[AM05] VO (vanadium monoxide) (space group P4/nmm, No. 129), neutral point defect H(i), cell size N_atoms = 32 (remark: doubtful: the cells may differ in a second way, such as a distortion that only some of them made, so their differences needn't come from the stated change): density of states within about 0.4 eV of the Fermi level = 0.486 states/eV per atom
[vdW-DF-cx] Mg3ZrIr4 (space group Im-3m, No. 229): density of states within about 0.4 eV of the Fermi level = 0.357 states/eV per atom
[r²SCAN+rVV10] D88 Zr5Si3, point defect Li(Si), site fraction 1/12: density of states within about 0.4 eV of the Fermi level = 0.564 states/eV per atom
[r2SCAN meta-GGA] Pd3Se (space group Cmcm, No. 63), point defect Br(Se), site fraction 1/8: density of states within about 0.4 eV of the Fermi level = 0.509 states/eV per atom
[r2SCAN meta-GGA] Ti3Pd5 (space group P4/mmm, No. 123), point defect Ni(Ti) (next to 9 Pd and 5 Ti), site fraction 1/12: density of states within about 0.4 eV of the Fermi level = 0.637 states/eV per atom
[r2SCAN meta-GGA] Ta8CuN9 (space group R3m), far pair: density of states within about 0.4 eV of the Fermi level = 0.261 states/eV per atom, interaction energy of the pair (negative for attraction) = -0.014 eV
[DFT (PBEsol)] NaZr2TiF11 (space group C2/m, No. 12): density of states within about 0.4 eV of the Fermi level = 0.312 states/eV per atom, spin polarisation near the Fermi level = 85.07 %, largest spin moment on one atom = 1.228 μB
[optB86b-vdW] TaSe2 (space group P-6m2), Pd substituting for Ta (site 1 of 3), 1 in 16 (remark: doubtful: the cells may differ in a second way, such as a distortion that only some of them made, so their differences needn't come from the stated change): density of states within about 0.4 eV of the Fermi level = 0.554 states/eV per atom
[DFT-LDA] CsCu4S3 (space group P4/mmm), Mn substituting for Cu, 1 in 16: density of states within about 0.4 eV of the Fermi level = 0.434 states/eV per atom, spin polarisation near the Fermi level = 18.08 %, net spin moment of the cell = 3.895 μB, largest spin moment on one atom = 3.808 μB
[HSE12s] Sn3Ge2Si7 (space group Cm, No. 8), point defect Al(Sn) (next to 3 Si and 1 Sn), doped with 11.1% aluminum: density of states within about 0.4 eV of the Fermi level = 0.043 states/eV per atom
[r2SCAN meta-GGA] CaLa2CoBi (space group P2/m, No. 10), point defect Sr(La), site fraction 1/12: density of states within about 0.4 eV of the Fermi level = 0.544 states/eV per atom
[rev-vdW-DF2] HfTi4C5 (space group C2/m), neutral Ti vacancy (site 1 of 2), 30-atom cell: density of states within about 0.4 eV of the Fermi level = 0.278 states/eV per atom
[DFT (PBEsol)] Ti2TaFe (space group P4/mmm, No. 123), neutral point defect C(i), cell size N_atoms = 32: density of states within about 0.4 eV of the Fermi level = 0.803 states/eV per atom
[r2SCAN meta-GGA] Ir2Ni12CuAg (space group Cmmm, No. 65): density of states within about 0.4 eV of the Fermi level = 1.084 states/eV per atom, spin polarisation near the Fermi level = -61.13 %, largest spin moment on one atom = 0.783 μB, energy of mixing from IrNi6Cu and IrNi6Ag in the Fmmm structure = 4.717 meV/atom
[HSE06 hybrid DFT] Zr5Cu2Al (space group C2/m, No. 12): density of states within about 0.4 eV of the Fermi level = 0.648 states/eV per atom
[r²SCAN+rVV10] CeNi9Si2 (space group I41/amd, No. 141), neutral point defect V(Ni) (12-fold site), cell size N_atoms = 24: density of states within about 0.4 eV of the Fermi level = 1.120 states/eV per atom
[r2SCAN meta-GGA] NiCu3Al6 (space group P3m1, No. 156): density of states within about 0.4 eV of the Fermi level = 0.230 states/eV per atom
[OFR2] CdO (space group Fm-3m), Te substituting for Cd, 25% Te: density of states within about 0.4 eV of the Fermi level = 0.317 states/eV per atom
[BEEF-vdW] ordered Ta0.375Nb0.625N (space group P-6m2, No. 187), point defect C(N) (site 1 of 4), doped with 4.17% carbon: density of states within about 0.4 eV of the Fermi level = 0.227 states/eV per atom
[DFT (PBEsol)] Cu4Al3 (space group R-3, No. 148), neutral point defect Al(Cu) (next to 6 Al and 8 Cu), cell size N_atoms = 28: density of states within about 0.4 eV of the Fermi level = 0.259 states/eV per atom
[DFT-LDA] Si4C3Ge (space group Amm2): density of states within about 0.4 eV of the Fermi level = 0.108 states/eV per atom
[DFT (PBEsol)] Ge5Te6 (space group C2/m, No. 12): density of states within about 0.4 eV of the Fermi level = 0.478 states/eV per atom, shear modulus (Hill average) = 18.82 GPa, Young's modulus (Hill average) = 49.64 GPa, Poisson's ratio (Hill average) = 0.318, longitudinal speed of sound in a polycrystal = 3.304 km/s, transverse speed of sound in a polycrystal = 1.706 km/s
[HSE06 hybrid DFT] Ti2Ni2Al (space group P4/mbm): density of states within about 0.4 eV of the Fermi level = 0.437 states/eV per atom
[optPBE-vdW] Ni3InSnSe2 (space group R-3m, No. 166): density of states within about 0.4 eV of the Fermi level = 0.589 states/eV per atom
[HSE12s] ZrIrIn5 (space group P4/mmm, No. 123), point defect Y(Zr), site fraction 1/4: density of states within about 0.4 eV of the Fermi level = 0.334 states/eV per atom
[r²SCAN+SOC] Hf2VCN2 (space group P3m1, No. 156), point defect Ti(Hf) (next to 6 N), site fraction 1/8 (remark: doubtful: the cells may differ in a second way, such as a distortion that only some of them made, so their differences needn't come from the stated change): density of states within about 0.4 eV of the Fermi level = 0.345 states/eV per atom
[r²SCAN+rVV10] ScTaFe4 (space group F-43m), neutral Ta vacancy, 24-atom cell: density of states within about 0.4 eV of the Fermi level = 0.694 states/eV per atom, spin polarisation near the Fermi level = -26.78 %, net spin moment of the cell = 28.82 μB, largest spin moment on one atom = 2.407 μB
[DFT (PBEsol)] Sc3GaN (space group Pm-3m), neutral N vacancy, 35-atom cell: density of states within about 0.4 eV of the Fermi level = 0.552 states/eV per atom
[r2SCAN meta-GGA] 2H-niobium disulfide (space group P63/mmc, No. 194), point defect Ni(Nb), site fraction 1/8 (remark: doubtful: the cells may differ in a second way, such as a distortion that only some of them made, so their differences needn't come from the stated change): density of states within about 0.4 eV of the Fermi level = 0.510 states/eV per atom
[HSE06 hybrid DFT] Zr3FeN (space group Cmcm): density of states within about 0.4 eV of the Fermi level = 0.426 states/eV per atom
[vdW-DF-cx] NbNi2Si2 (space group I4/mmm, No. 139), point defect Cu(Ni), site fraction 1/10: density of states within about 0.4 eV of the Fermi level = 0.509 states/eV per atom
[r2SCAN meta-GGA] W2ReO9 (space group Cmmm, No. 65), neutral point defect V(O) (site 2 of 4), cell size N_atoms = 24: density of states within about 0.4 eV of the Fermi level = 0.298 states/eV per atom